The reaction O-H* + Hf(NMe2)4 → O-Hf(NMe2)3* + HNMe2 (Hf(NMe2)4 = tetrakis(dimethylamido)hafnium) at a full inhibitor layer of pivalic acid (bound by tBuCOOH + OH* → C5H9O2* + H2O; 2.8 per nm²), less one molecule per cell, on amorphous SiO2 with 4.1 OH/nm² (in-plane cell area 1.45 nm², pressure of the gas 10 Pa) was studied in transition-state theory on ωB97M-V//r2SCAN+rVV10 (remark: not checked against measurements; one patch of a glass that a learned potential made; the slab has a lower form; with estimated vibrations), where its activation energy from the local Arrhenius slope for gaseous product desorption at 250 °C equals 0.73 eV and its log10 of the rate coefficient for desorption of the gaseous product in s⁻¹ at 250 °C equals 9.8.